tetragonal Co4GaSe8 (I-4m2, #119), substitutional Te impurity at the Se site (4-fold site), 1 out of 16 by r2SCAN+rVV10 → substitutional energy 0.63 eV
trigonal ordered Hf2.5Zr0.5C2N (P3m1, #156) by optB88-vdW → electronic DOS in a window of about ±0.4 eV centered on the Fermi energy 0.171 states/eV per atom
tetragonal In8Sn (I4/mmm, #139) by SevenNet-l3i5 (machine-learned potential) → volume per atom 27.7 A^3/atom
trigonal ordered HfS0.4Se1.2Te0.4 (P3m1, #156), substitutional P impurity at the Te site (site 1 of 2), 1 out of 6 by PET-OMat-S (machine-learned potential) (remark: doubtful: it includes the strain energy of another functional's geometry) → substitutional energy 0.86 eV
cubic WCrFeAl(110) surface (F-43m, #216), 6.2 Å thick film by HSEsol (remark: doubtful) → work function 4.81 eV
chalcopyrite MgSiP2, substitutional Ga impurity at the Si site, 1 out of 16 by DFT-r2SCAN → lattice parameter a 5.736 Å, lattice parameter c 10.18 Å, average distance from the dopant site to its 4 nearest neighbors 2.348 Å, ΔV/V (per-atom volumes) 0.392 %
orthorhombic ordered Rb0.5K0.5C(010) surface (Pnma, #62), 5.7 Å thick film by DFT-r2SCAN → specific surface energy 0.27 J m-2
tetragonal HfMoN(101) surface (P4/nmm, #129), 8.8 Å thick film by DFT-r2SCAN → average nearest-neighbor distance ⟨d_NN⟩ 2.168 Å, geometric slab thickness excluding atomic radii 7.887 Å, minimum interatomic distance 2.059 Å
H8CdCuO4Cl4 (P-1), N substituting for O (2-fold site), 1 in 8 by DFT-PBEsol → theoretical widest gap in the density of states around E_F 2.118 eV, theoretical energy of the lowest unoccupied state relative to the highest occupied state 0.315 eV
trigonal W3VS4Se4 (P3m1, #156), neutral Se vacancy (site 3 of 4), 36-atom host supercell, chemical potentials taken from the elemental phases by PET-OMat-S (machine-learned potential) (remark: doubtful: it includes the strain energy of another functional's geometry) → energy of formation 2.69 eV
Ba2Zn3Ga4Sn (P-4m2), neutral Ga vacancy (site 1 of 3), 30-atom cell, from the pure elements by r2SCAN+SOC (remark: doubtful: it includes the strain energy of another functional's geometry) → energy of formation 1.00 eV
tetragonal TaNbCu3Al3 (P4mm, #99), substitutional Au impurity at the Cu site (next to 2 Al, 6 Cu, 2 Nb and 2 Ta), 1 out of 12 by DFT-HSE06 → substitutional energy -0.26 eV
tetragonal Ta3Nb2Au(110) surface (P4/mmm, #123), 9.4 Å thick film by DFT-HSE06 (remark: doubtful: it includes the strain energy of another functional's geometry) → specific surface energy 2.40 J m-2
monoclinic YCuSe2 (P21/c, #14), neutral Li in an interstitial position, 32 atoms/cell by vdW-DF2 → theoretical widest gap in the density of states around E_F 0.841 eV, theoretical energy of the lowest unoccupied state relative to the highest occupied state 0.000 eV
monoclinic BaIrPtS2O4 (C2, #5) by DFT-HSE06 → net spin moment 0.33 μB per atom
Hf3ZrIn4N8 (I4mm) by r2SCAN+SOC → theoretical VBM–CBM gap 0.00 eV